First-principles data

Compound; Space group; Case; experiment; Theory; Remark; Result
GaAl₂N₃; P3m1, No. 156; uniaxially strained by +3% along [0001]; -; r²SCAN+D3(BJ); doubtful; hole effective mass (harmonic mean over directions) 0.573 m₀
chalcostibite CuSbS₂; -; -; -; PBE; -; hole effective mass (harmonic mean over directions) 3.685 m₀
Al3AsSb2; P3m1; -3% biaxial strain in the (10-10) plane; -; PBEsol; doubtful: the gap is so narrow that the bands may be inverted; hole effective mass (harmonic mean over directions) 0.190 m₀
MnI2; C2/m; -; MnI2 (trigonal, P-3m1): ordered moment 4.6 μB (for Mn, 1.3 K); rev-vdW-DF2; -; "hole effective mass (harmonic mean over directions) 0.663 m₀; maximum atom-resolved spin moment 4.295 μB"